DFT results

Task: estimate the SevenNet-0 (machine-learned potential) result for melilite-type Be$_2$Y$_2$SiO$_7$(100) (7.3 Å thick).
Answer: surface energy per unit area 1.1 J/m2

Q: What does SevenNet-0 (machine-learned potential) give for I substituting for Se in Cd6SeTe5 (P1) (1 in 4)?
A: The energy of substitution is 0.0 eV.

Task: estimate the PBEsol result for Cs2GeBr6 (Fm-3m).
Answer: lowest zone-centre optic mode frequency (negative when imaginary) 37.97 cm^-1

Q: What does PET-OMat-S (machine-learned potential) give for Pb1 S1 Se1 Sn1(010) (Cm) (6.3 Å thick)?
A: The surface energy per unit area is 0.4 J/m2.

Q: What does HSE06 give for S on the N site (3-fold site) in a sheet of ditungsten trinitride (W$_2$N$_3$) (sublattice concentration 1/21) (remark: doubtful: the cell isn't fully relaxed)?
A: The energy of substitution is -2.3 eV.

Task: estimate the SevenNet-0 (machine-learned potential) result for Cu4 Fe1 Pd4 (I4/mmm).
Answer: ΔH$_f$ 0.0 eV atom⁻¹

Task: estimate the mTASK result for Br substituting for Cl in a sheet of ScOCl (1 in 8).
Answer: electron affinity (EA) 3.1 eV

Q: What does HSE12 give for TiRh2Sn (Immm)?
A: The near-Fermi-level density of states (DOS, window half-width ≈ 0.4 eV) is 0.155 states/eV per atom.

Task: estimate the r²SCAN result for Pt on the Rh site in Cu4 Rh1 Ta1 (F$\bar{4}$3m) (sublattice concentration 1/4).
Answer: near-Fermi-level density of states (DOS, window half-width ≈ 0.4 eV) 0.399 states/eV per atom

Q: What does LDA give for an isolated sheet of Br6 Cd1 Mn2 (P$\bar{3}$1m) (layer number N = 1)?
A: The ionization energy is 6.1 eV.

Task: estimate the PBEsol result for Co4 Zn1(110) (I4/m) (3.9 Å thick).
Answer: net magnetization 1.3 μB per atom

Task: estimate the r²SCAN result for Ba on the Ti site in C15 TiCo$_2$ (sublattice concentration 1/8).
Answer: near-Fermi-level density of states (DOS, window half-width ≈ 0.4 eV) 1.293 states/eV per atom